{"compound": "rhombohedral AlB6O18ScSr6", "space_group": "R-3, no. 148", "method": "r²SCAN for the defects, against the other code's G0W0 band edges", "p-type Fermi-level pinning energy relative to the G₀W₀ valence band maximum [eV]": 1.92, "n-type doping limit below the G0W0 CBM [eV]": 2.06}
{"compound": "chalcopyrite magnesium silicon diphosphide", "method": "r²SCAN+rVV10 for the defects, against the other code's G0W0 band edges", "p-type Fermi-level pinning energy relative to the G₀W₀ valence band maximum [eV]": 0.72, "n-type doping limit below the G0W0 CBM [eV]": -0.54}